Crystal & Theory & Result \\
\hline
the reaction MoOCl2* → MoOCl* + Cl* on Mo/N-terminated β-Mo2N(001) & rev-vdW-DF2 & breaking Mo-Cl bond distance at the TS 3.16 angstrom; imaginary frequency of the transition state (magnitude, rigid slab) 50 1/cm; q_Bader(ads) at the TS -1.21 e; zero-point energy correction to the forward activation energy -0.01 eV \\
reaction MoO2Cl2* + Si* → MoO2Cl* + SiCl* on Mo/Si-terminated tetragonal MoSi2(110) & rev-vdW-DF2 & breaking Mo-Cl bond distance at the TS 3.96 angstrom; chlorine-silicon distance in the activated complex (bond being formed) 2.72 angstrom; imaginary frequency of the transition state (magnitude, rigid slab) 52 1/cm; q_Bader(ads) at the TS -1.11 e; zero-point energy correction to the forward activation energy -0.03 eV \\